First-principles data

According to r2SCAN, ordered Cs0.5Rb0.5LuO2 [P-6m2] has an effective mass of electrons of 0.51 mₑ. According to HSE12+SOC, Ga3Ag2Ca [P6/mmm] has an average volume per atom of 19.5 Å³/atom. According to HSE06, Al3NbO7 [Cmcm] (remark: doubtful) has a hole eff. mass (directional harmonic avg.) of 2.081 mₑ. At the optB88-vdW level, B11 TiAg [P4/nmm] (+2.4% uniaxial strain along [110]) (remark: without LO-TO splitting) shows a highest phonon wavenumber at q = 0 (without LO–TO splitting) of 295 cm⁻¹.